Simulation summary

When the product complex of the gas-phase protolysis Sc(Me-amd)Cp2 + HI → Sc(Me-amd)CpI + CpH (singlet; Me-amd: N,N'-dimethylacetamidinate) is calculated with ωB97X-D3(BJ), the r(Sc–C) of the scissile bond is 3.00 Å, the scandium-carbon bond order from Mayer analysis for the bond that the reaction breaks is 0.23, the r(H–I) of the scissile bond is 3.29 Å, the hydrogen-iodine bond order from Mayer analysis for the bond that the reaction breaks is 0.00, the d(Sc–I) for the bond formed by the reaction is 2.74 Å and the Mayer bond order of the new Sc–I bond made by the reaction is 0.91.

We ran ωB97X-D3(BJ) on the product complex of the gas-phase protolysis Sc(MeCp)3 + HI → Sc(MeCp)2I + MeCpH (singlet; MeCpH: 1-methylcyclopentadiene) and found that its r(Sc–C) of the scissile bond is 2.92 Å, its scandium-carbon bond order from Mayer analysis for the bond that the reaction breaks is 0.31, its r(H–I) of the scissile bond is 4.39 Å, its hydrogen-iodine bond order from Mayer analysis for the bond that the reaction breaks is 0.00, its d(Sc–I) for the bond formed by the reaction is 2.78 Å and its Mayer bond order of the new Sc–I bond made by the reaction is 0.90.